DFT results

Formula & Space group & System & Theory & Remark & Result \\
\hline
freestanding Hf$_{0.5}$Zr$_{0.5}$O$_{2}$ membrane with (001) faces and 2 cation layers, derived from the polar oIII polymorph (Pca2_1) & - & bulk polarization along c, layer-by-layer Hf/Zr ordering, no adsorbates, face labels follow the as-cut polarization & r2SCAN on r2SCAN+rVV10 geometries & not checked against measurements; the film left that phase as it relaxed, and what it became depends on the search & surface excess energy per unit area relative to the parent crystal, averaged over both sides 1.380 J m⁻²; excess energy over the monoclinic bulk crystal (space group P21/c) 1194.1 meV per cation; electron potential energy in vacuum outside the positive polar surface minus that outside the negative one 0.00 eV \\
low-density a-InGaZnO$_{4}$ model with ρ = 5.24 g·cm⁻³ & - & In atom (neighbours O at 2.05, 2.17, 2.18, 2.20, 2.32 and 2.60 Å; nearest metal Zn at 3.13 Å; 4.5 Å from the defect) at an O vacancy (charge +1; the missing O was bonded to 2 Ga and 1 Zn; nearest metals Ga at 1.8 Å, Ga at 1.8 Å, Zn at 2.2 Å, Ga at 3.2 Å and In at 3.4 Å) & LAK on r2SCAN geometries & a learned potential made the glass; this form is never the stable one in HSE06 & s-projected atomic spin population (PAW sphere) 0.003 electrons; on-site p spin magnetisation within the PAW radius 0.001 electrons; d spin density integrated over the atom's PAW sphere 0.001 electrons \\
gaseous IrO2Cl & - & name: chlorodioxoiridium & binary-encounter-Bethe (BEB) theory on Hartree-Fock orbitals with an ωB97M-V threshold & not checked against measurements; its ionization threshold is unsure; Hartree-Fock's electronic state may differ from DFT's & electron-impact total ionization cross section (TICS) at 12 eV 0.107 Å²; electron-impact total ionization cross section (TICS) at 15 eV 0.611 Å²; electron-impact total ionization cross section (TICS) at 20 eV 2.36 Å²; electron-impact total ionization cross section (TICS) at 30 eV 5.43 Å²; electron-impact total ionization cross section (TICS) at 50 eV 8.32 Å²; electron-impact total ionization cross section (TICS) at 70 eV 9.22 Å² \\
hydroxylated α-Al$_{2}$O$_{3}$(0001) slab carrying 15.3 bridging OH groups per square nanometer of surface & - & surface Al atom (bonded to 5 O; 1.4 Å below the adsorbate-free surface's top heavy atom) beside the adsorbed product of the step O-H* + MoF6 → O-MoF5* + HF, surface coverage 0.73 nm⁻² & PBEsol ΔSCF on r2SCAN+rVV10 geometries & its lab check passed, but had no case like this; its calibration, in a metal, may not carry over; the product may have lower forms & Al 2p3/2 binding energy (referenced to the vacuum level of the adsorbate-free surface, calibrated to one measured line) 77.85 eV \\
C & Fd-3m & La on C's site, charge -1 & r2SCAN & - & on-site IFC of La (isotropic) 34.9 eV/Å² \\
a 3-layer stack of GaSe in AbbA BccB CbbC stacking & - & sites lettered from the bottom, anions in capitals & HSE06 on r2SCAN+rVV10 geometries & not checked against measurements & mean electrostatic potential at the atomic positions in layer 2 referenced to that in layer 1 (bottom layer counted first) -8.2 mV; mean electrostatic potential at the atomic positions in layer 3 referenced to that in layer 2 (bottom layer counted first) -8.4 mV \\
In_i in amorphous SiO$_{2}$ & - & charge state +3, averaged over the lowest-energy site in each cell & r2SCAN & a learned potential made the glass & atoms-in-molecules (AIM) charge on In 2.04 e; net spin magnetization 0 Bohr magnetons \\
a Si dangling bond (backed by two Si and one O) near the interface of HfO2/SiO2 on Si(001) (model 2) & - & 0.5 Å into the Si from interface 4, the lower (001) face of Si against SiO2, total charge 0, reaction: Si• + H2 → Si-H + H & r2SCAN+rVV10 & one path at one site in one model; the released atom ends up bonded, not free; the same calculation in HSE06 missed its lab check & activation barrier in the forward direction 0.88 eV; reverse reaction barrier 1.10 eV; E$_{FS}$ − E$_{IS}$ -0.23 eV \\